First-principles data

aluminium nitride, neutral Al vacancy defect in a sheet, supercell size: 32 atoms by DFT (LDA) => computed widest gap near the Fermi level 1.970 eV, computed gap between filled and empty levels 0.000 eV
ordered LiTa0.5Nb0.5O3 (R3) by HSE06@PBE => computed widest gap near the Fermi level 5.503 eV, computed gap between filled and empty levels 5.503 eV
ordered AlP0.5As0.5 (P-4m2) by DFT-PBEsol => computed widest gap near the Fermi level 1.118 eV, computed gap between filled and empty levels 1.118 eV
HfSiC2 (R3m), neutral Si-on-Hf antisite, 28-atom cell by HSE06@PBE => computed widest gap near the Fermi level 2.123 eV, computed gap between filled and empty levels 2.123 eV